Compound & System & Method & Result \\
\hline
gaseous OCH2CF3⁻ & singlet, anion of: 2,2,2-trifluoroethoxyl radical & ωB97X-D3(BJ) & bond distance d(C–O) 1.324 angstrom; bond distance d(C–H) 1.129 angstrom; C–C distance 1.542 angstrom; minimum C-F bond length 1.356 angstrom; longest C–F bond length 1.376 angstrom \\
gaseous OPh⁺ & singlet, cation of: phenoxyl radical & ωB97X-D3(BJ) & bond distance d(C–O) 1.205 angstrom; shortest carbon–carbon bond length 1.352 angstrom; maximum C-C bond length 1.494 angstrom; minimum C-H bond length 1.083 angstrom; longest C–H bond length 1.088 angstrom \\
gaseous C2F5CH2OH⁺ & doublet, cation of: 2,2,3,3,3-pentafluoro-1-propanol & ωB97X-D3(BJ) & bond distance d(C–O) 1.302 angstrom; bond distance d(O–H) 0.974 angstrom; bond distance d(C–H) 1.092 angstrom; shortest carbon–carbon bond length 1.569 angstrom; maximum C-C bond length 1.954 angstrom; minimum C-F bond length 1.290 angstrom \\
gaseous HOCH2CH2OH⁺ & doublet, cation of: ethylene glycol & ωB97X-D3(BJ) & bond distance d(C–O) 1.319 angstrom; bond distance d(O–H) 0.970 angstrom; bond distance d(C–H) 1.090 angstrom; C–C distance 1.895 angstrom \\